First-principles data

Compound & Space group & Case & Theory & N(E) within ~0.4 eV of E$_{F}$ [states/eV per atom] \\
\hline
ZrNb3N4 & P-6m2 & F substituting for N (next to 6 Nb), 1 in 16 & DFT (PBEsol) & 0.321 \\
rhombohedral Ba$_{2}$PdCuAl$_{6}$ & #166 & Sr dopant on a Ba site, 1 in 8 & r2SCAN+D3(BJ)-ATM & 0.267 \\